DFT results

SiO2 on the (001) surface of relaxed Si0.75Ge0.25, mean line of the regular Si atoms inside the amorphous SiO2 in a stack by r2SCAN ΔSCF on HSE06 geometries (remark: one small model of the interface; the alloy is an ordered stand-in; the frozen core made Si's shifts 12% too large in test molecules; includes this model's interface dipole) => Si 2p core-electron binding energy shift (ΔCEBE), with the Si0.75Ge0.25 interior average set to zero 4.34 eV